First-principles data

P-for-Ru substitution at the coincidence-type interphase boundary between (110)-oriented RuAl and (0001)-oriented Ti, areal solute density 1/1.26 nm⁻², commensurate 10:18 surface cells, θ = 5.3°, ε(Ti) = -2.2%, -4.2%; r2SCAN meta-GGA (remark: not checked against measurements; an idealized interface, with no sites tried inside the Ti; the conductor would break within itself first); ΔE_FS of a substitutional solute, bulk RuAl site to RuAl fracture surface (negative if bound) -2.00 eV